Calculations on AuSmO2 (space group R-3m) with HSE06 yield a net magnetization of 1.25 μB per atom.

Calculations on Mn3MgSeSTe2 (space group Cm) (in the MgCd3SeSTe2 lattice) with PBEsol yield a net magnetization of 1.88 μB per atom.

Calculations on Sr2CoO3Cl (space group P4/nmm) (spins alternating (100) planes) with r2SCAN+rVV10 (remark: doubtful: the run may have ended in a false, metastable or unconverged electronic or spin state) yield a net magnetization of 0.00 μB per atom.

With PBEsol+SOC, we obtain for MnIr (space group P4/mmm) a net magnetization of 0.00 μB per atom.